Calculated properties

crystal & case & functional & remark & result \\
\hline
amorphous HfO2 surface at a coverage of 6.7 OH per nm² & Ti atom (bonded to 4 I, and to 2 O of the surface) of intact adsorbed TiI4, coverage 0.84 per nm² & r²SCAN ΔSCF on r²SCAN+rVV10 geometries & not checked against measurements; one small patch, and a learned potential made the glass; less sure, as electrons probably drifted into a level that the hole pulls down; less sure for a transition metal in a compound & core-level Ti 2p3/2 binding-energy shift (relative to Ti bonded to 4 I in gaseous titanium tetraiodide) -1.35 eV; final-state (screening) part of the Ti 2p3/2 shift (relative to Ti bonded to 4 I in gaseous titanium tetraiodide) -1.02 eV \\
bare C54-phase TiSi2(001) & Ti atom (bonded to 4 O, and to 2 Si of the surface) of intact adsorbed Ti(OiPr)4, coverage 0.64 per nm² & PBEsol ΔSCF on r²SCAN+rVV10 geometries & not checked against measurements; the thin slab distorts; the surface is metastable, as it has a lower form; less sure for a transition metal in a compound & core-level Ti 2p3/2 binding-energy shift (relative to Ti bonded to 4 O in gaseous Ti(OiPr)4, after adding the adsorbate-free surface's work function) -2.91 eV \\
bare anatase TiO2(101) & surface Ti atom (bonded to 4 O, and to N of the adsorbate; 0.9 Å below the adsorbate-free surface's top heavy atom) beside the adsorbed product of the step Hf(NMe2)3* → Hf(NMe2)2* + NMe2* (earlier: Hf(NMe2)4 dissociates at its bond to NMe2), coverage 0.86 per nm² & HSE06 ΔSCF on r²SCAN+rVV10 geometries & its lab check passed, but had no case like this; the product may have lower forms; less sure, as electrons probably drifted into a level that the hole pulls down; less sure for a transition metal in a compound & core-level Ti 2p3/2 binding-energy shift (relative to the substrate's own line) -0.93 eV \\
bare TiN(100) surface & Ti atom (in Cl2Ti; bonded to 2 Cl, and to N of the surface) of the adsorbed product of the step TiCl3* → TiCl2* + Cl* (earlier: TiCl4 dissociates at its bond to Cl), coverage 0.86 per nm² & PBEsol ΔSCF on r²SCAN+rVV10 geometries & its lab check passed, but had no case like this; the product may have lower forms; less sure for a transition metal in a compound & core-level Ti 2p3/2 binding-energy shift (relative to the substrate's own line) -0.54 eV \\